compound & system & method & remark & removal energy (at the easiest site found, with any ligands taken from the surface) [eV] \\
\hline
Ge(111), H-capped at every top Ge atom, with Cl in place of 7.2 H per nm² & removal of one surface atom as GeCl4(g), 1.25 nm² slab cell & RPBE//r²SCAN+rVV10 & not checked against measurements; an upper bound & 2.55 \\
Cl-covered 4H-SiC(11$\bar{2}$0) (bare starting surface, 7.5 Cl nm⁻²) & removal of one surface atom as SiCl4(g), 1.07 nm² slab cell & HSE06//r²SCAN+rVV10 & not checked against measurements; an upper bound & 2.92 \\
OH-covered Si(111), one OH per surface Si, after OH→Cl exchange of 5.2 groups per nm² & removal of one surface atom as SiCl(g), 1.15 nm² slab cell & rev-vdW-DF2//r²SCAN+rVV10 & not checked against measurements; an upper bound & 5.64 \\
Ag(111) slab, initially bare, with O surface coverage of 27.8 atoms per square nanometre & removal of one surface atom as AgO(g), 0.86 nm² slab cell & RPBE//r²SCAN+rVV10 & not checked against measurements; a rebuilt layer, which a real surface needn't reach; an upper bound; the slab may be too thin & 2.97 \\